the gas-phase dissociative electron attachment e⁻ + IrO2H2 → IrO2H⁻ + H was studied in CCSD(T)//ωB97X-D3(BJ) (remark: not checked against measurements; some of this molecule's thresholds have a large triples correction), where its thermochemical threshold at 0 K equals -0.08 eV. Within r2SCAN-D4//ωB97X-D3(BJ), the reaction P(SiH3)3(g) + e⁻ → P(SiH3)2⁻(g) + SiH3⁺(g) + e⁻ (remark: not checked against measurements) is found to have a thermochemical threshold at 0 K of 8.99 eV. the gas-phase dissociative electron attachment e⁻ + TiMeF → TiMe⁻ + F was studied in ωB97M-V//ωB97X-D3(BJ) (remark: not checked against measurements), where its thermochemical threshold at 0 K equals 5.65 eV. the gas-phase ion-pair formation e⁻ + InMe2(OCH2CF3) → InMe(OCH2CF3)⁺ + CH3⁻ + e⁻ was studied in r2SCAN-D4//ωB97X-D3(BJ) (remark: not checked against measurements), where its thermochemical threshold at 0 K equals 9.15 eV. the gas-phase dissociative electron attachment e⁻ + AlMe3(SMe2) → AlMe3⁻ + Me2S was studied in PBE0-D3(BJ)//ωB97X-D3(BJ) (remark: not checked against measurements), where its thermochemical threshold at 0 K equals 0.77 eV. the gas-phase dissociative ionization e⁻ + SnCl4(NHMe2) → SnCl4⁺ + HNMe2 + 2 e⁻ was studied in B2GP-PLYP-D3(BJ)//ωB97X-D3(BJ) (remark: not checked against measurements), where its thermochemical threshold at 0 K equals 12.13 eV. Within PBE0-D3(BJ)//ωB97X-D3(BJ), dissociative electron attachment to gas-phase GeF producing Ge⁻ and F (remark: not checked against measurements) is found to have a thermochemical threshold at 0 K of 3.86 eV. Within B2GP-PLYP-D3(BJ)//ωB97X-D3(BJ), the reaction (CF3CO)2O(g) + e⁻ → CF3CO2⁻(g) + CF3CO(g) (parent molecule: trifluoroacetic anhydride) (remark: not checked against measurements) is found to have a thermochemical threshold at 0 K of -0.61 eV. gas-phase negative ion formation via e⁻ + MoOCl(OH) → MoO(OH)⁻ + Cl was studied in ωB97M-V//ωB97X-D3(BJ) (remark: not checked against measurements), where its thermochemical threshold at 0 K equals 3.28 eV. Within B2GP-PLYP-D3(BJ)//ωB97X-D3(BJ), the gas-phase dissociative ionization e⁻ + GeCl3(OSiH3) → GeCl3 + SiH3O⁺ (rearranged) + 2 e⁻ (remark: not checked against measurements) is found to have a thermochemical threshold at 0 K of 10.55 eV. Within PBE0-D3(BJ)//ωB97X-D3(BJ), the gas-phase ion-pair formation e⁻ + MoCl3(PMe3)2 → MoCl3(PMe3)⁻ + PMe3⁺ + e⁻ (remark: not checked against measurements) is found to have a thermochemical threshold at 0 K of 7.07 eV. the appearance of F⁺ from gaseous TaO2F under electron impact (co-products: TaO2 + 2 e⁻) was studied in B2GP-PLYP-D3(BJ)//ωB97X-D3(BJ) (remark: not checked against measurements), where its thermochemical threshold at 0 K equals 23.29 eV.